Compound; Symmetry; Case; Method; Remark; Result
La3Al4Ge2; C2/m; -; DFT (PBEsol); -; electronic DOS in a window of about ±0.4 eV centered on the Fermi energy 0.404 states/eV per atom
Sc3NbO; #166; Sn dopant on a Nb site (Sn_Nb), 1 in 7; DFT (r2SCAN); -; electronic DOS in a window of about ±0.4 eV centered on the Fermi energy 0.846 states/eV per atom
rutile-type iridium dioxide; -; -; vdW-DF-cx; -; electronic DOS in a window of about ±0.4 eV centered on the Fermi energy 0.483 states/eV per atom
AlB2-type zirconium diboride; #191; Gd dopant on a Zr site (Gd_Zr), 1 in 8; DFT (r2SCAN); -; "electronic DOS in a window of about ±0.4 eV centered on the Fermi energy 0.106 states/eV per atom; spin polarisation in the vicinity of the Fermi level -4.65 %; total spin magnetic moment of the cell 7.087 μ_B; maximum local spin moment 6.784 μ_B"
PtAg3; #221; Au dopant on an Ag site (Au_Ag), 1 in 24; AM05; -; electronic DOS in a window of about ±0.4 eV centered on the Fermi energy 0.365 states/eV per atom
D03-ordered triiron aluminide; -; Mo dopant on an Al site (Mo_Al), 1 in 8; DFT (r2SCAN); doubtful; "electronic DOS in a window of about ±0.4 eV centered on the Fermi energy 0.736 states/eV per atom; spin polarisation in the vicinity of the Fermi level -48.67 %; total spin magnetic moment of the cell 57.93 μ_B; maximum local spin moment 2.659 μ_B"
RhIn6; #123; -; DFT (r2SCAN); -; electronic DOS in a window of about ±0.4 eV centered on the Fermi energy 0.453 states/eV per atom
ordered Ge0.4Si0.6C; #1; Ga dopant on a Ge site (Ga_Ge) (next to 1 C), 1 in 8; DFT (PBEsol); -; electronic DOS in a window of about ±0.4 eV centered on the Fermi energy 0.092 states/eV per atom
TiNi2Ga; P4/mmm; neutral Ga-on-Ni antisite, 32-atom cell; DFT (r2SCAN); -; electronic DOS in a window of about ±0.4 eV centered on the Fermi energy 0.643 states/eV per atom
Cu2AlTeSe2; #36; -; DFT (PBEsol); -; electronic DOS in a window of about ±0.4 eV centered on the Fermi energy 0.504 states/eV per atom
HfZrB4; P6/mmm; Ti substituting for Zr, 1 in 4; SCAN+rVV10; -; electronic DOS in a window of about ±0.4 eV centered on the Fermi energy 0.098 states/eV per atom
CaCu2Bi2O4Se2; #139; -; DFT (LDA); -; electronic DOS in a window of about ±0.4 eV centered on the Fermi energy 0.529 states/eV per atom
Pt3Cu7; #2; -; DFT (r2SCAN); -; electronic DOS in a window of about ±0.4 eV centered on the Fermi energy 0.449 states/eV per atom
2H-tantalum(IV) sulfide; -; Sn dopant on a S site (Sn_S), 25% Sn; DFT (LDA); -; electronic DOS in a window of about ±0.4 eV centered on the Fermi energy 0.493 states/eV per atom
BaPtBi; #187; -; OFR2; -; electronic DOS in a window of about ±0.4 eV centered on the Fermi energy 0.668 states/eV per atom
La2PdNi3As4; #115; -; TM; doubtful: the average over energy may be far from the value at the Fermi level itself, and can even change the other way; electronic DOS in a window of about ±0.4 eV centered on the Fermi energy 0.487 states/eV per atom
MgRhCo2C; P4/mmm; neutral C-on-Co antisite, 30-atom cell; hybrid DFT (HSE06); doubtful: the run may have ended in a false, metastable or unconverged electronic or spin state; "electronic DOS in a window of about ±0.4 eV centered on the Fermi energy 0.236 states/eV per atom; spin polarisation in the vicinity of the Fermi level -1.73 %; total spin magnetic moment of the cell 16.9 μ_B; maximum local spin moment 1.804 μ_B"
NiZnAs; #216; -; DFT (r2SCAN); -; electronic DOS in a window of about ±0.4 eV centered on the Fermi energy 0.425 states/eV per atom
B2 PdIn; -; Al dopant on an In site (Al_In), 1 in 16; DFT (LDA); -; electronic DOS in a window of about ±0.4 eV centered on the Fermi energy 0.355 states/eV per atom
Sr3Au4Al2; #12; Pt dopant on an Au site (Pt_Au) (3-fold site), 1 in 12; M06-SX; -; electronic DOS in a window of about ±0.4 eV centered on the Fermi energy 0.391 states/eV per atom
ZrCo2Zn; #123; neutral Co vacancy defect (Vac_Co), 32-atom cell; hybrid DFT (HSE06); -; electronic DOS in a window of about ±0.4 eV centered on the Fermi energy 0.289 states/eV per atom
TiMo2; #139; Zr dopant on a Ti site (Zr_Ti), 1 in 9; hybrid DFT (HSE06); -; electronic DOS in a window of about ±0.4 eV centered on the Fermi energy 0.695 states/eV per atom
Y3InO; #194; neutral H at an interstitial site (H_i), 30-atom cell; DFT (r2SCAN); -; electronic DOS in a window of about ±0.4 eV centered on the Fermi energy 0.721 states/eV per atom
rock salt tantalum monocarbide; -; neutral C vacancy defect (Vac_C), 32-atom cell; DFT (PBEsol); -; electronic DOS in a window of about ±0.4 eV centered on the Fermi energy 0.325 states/eV per atom
SrAgAl6; #123; neutral Al vacancy defect (Vac_Al) (5-fold site), 32-atom cell; DFT (PBEsol); -; electronic DOS in a window of about ±0.4 eV centered on the Fermi energy 0.290 states/eV per atom
Ag6InSb; #187; Cd dopant on an Ag site (Cd_Ag) (site 1 of 2), 1 in 18; SOGGA; -; electronic DOS in a window of about ±0.4 eV centered on the Fermi energy 0.292 states/eV per atom
Pd2CuSn; #123; neutral Cu-on-Sn antisite (Cu_Sn), 32-atom cell; HSEsol; doubtful: the average over energy may be far from the value at the Fermi level itself, and can even change the other way; electronic DOS in a window of about ±0.4 eV centered on the Fermi energy 0.251 states/eV per atom
HfV8Mo3; #156; neutral vanadium vacancy defect (Va_V) (site 1 of 4), 36-atom cell; HSE12; -; electronic DOS in a window of about ±0.4 eV centered on the Fermi energy 0.475 states/eV per atom
Au5Sn; R32; W substituting for Au (next to 9 Au and 3 Sn), 1 in 20; HSE12s; -; electronic DOS in a window of about ±0.4 eV centered on the Fermi energy 0.304 states/eV per atom
TaCr2S6; #162; -; rev-vdW-DF2; -; "electronic DOS in a window of about ±0.4 eV centered on the Fermi energy 0.467 states/eV per atom; spin polarisation in the vicinity of the Fermi level 65.49 %; maximum local spin moment 2.447 μ_B"
Fe5Co4Ni; P4/m; -; SOGGA; -; "electronic DOS in a window of about ±0.4 eV centered on the Fermi energy 0.973 states/eV per atom; spin polarisation in the vicinity of the Fermi level -67.85 %; maximum local spin moment 2.715 μ_B"
Si7C; #8; B dopant on a C site (B_C) (site 1 of 2), 16.7% B; optB88-vdW; -; electronic DOS in a window of about ±0.4 eV centered on the Fermi energy 0.095 states/eV per atom